{"compound": "α-cristobalite SiO2(101) with 4.9 single silanols per nm²", "system": "band of the bend of CH bonded to two C and Ru (mixed with the C-C stretch of CH bonded to two C and Ru; the 3rd highest in wavenumber of 5 such; 2 modes per cell) at the reacting site before the step O-Ru(C5H5)* + H2O + H2O → O-Ru(OH)* + CpH + H2O (earlier: RuCp2 binds at O-H and loses Cp as CpH), 1.6 nm² cell", "method": "PBEsol", "remark": "not checked against measurements", "infrared intensity (per cell, field normal to the surface) [km/mol]": 2.5}